Calculations on polar orthorhombic (Pca21) HfO2 with Y on 6.25% of the cation sites and Nb on 6.25% of the cation sites ((001) film at 0% biaxial strain, one quasi-random Hf28Y2Nb2O64 cell) with r²SCAN+rVV10 (remark: not checked against measurements) yield a theoretical band gap (counting any defect levels) of 3.55 eV.
With HSE06 on r²SCAN+rVV10 geometries, we obtain for polar Pca2₁ HfO2 containing Ba on 3.12% of cation sites together with compensating O-site vacancies on 1.56% of O sites ((001) film at +2% biaxial strain, one quasi-random Hf31BaO63 cell, lowest unconstrained path found for polarization reversal in 32 formula units) a theoretical band gap (at the transition state) of 5.46 eV.
Calculations on the 180° DW on (11-20) in wurtzite-type BeO (the armchair inversion boundary, at -4% biaxial strain across the polar axis) with HSE06 on r²SCAN+rVV10 geometries (remark: not checked against measurements; small changes of the gap are unreliable) yield a theoretical band gap (of a single domain, on the supercell's k-mesh) of 10.14 eV, a theoretical band gap (with the walls, on the supercell's k-mesh) of 10.22 eV, a valence band edge relative to a single domain's of -0.05 eV and a conduction band edge relative to a single domain's of 0.02 eV.
With HSE06 on r²SCAN+rVV10 geometries, we obtain for Pca21-phase HfO2 doped with 6.25% Y and 3.12% Ce (cation-site basis) and containing 1.56% compensating O vacancies (O-site basis) (stress-free, one quasi-random Hf29Y2CeO63 cell, uniform polarization reversal through the tetragonal structure) a theoretical band gap (at the transition state) of 4.02 eV.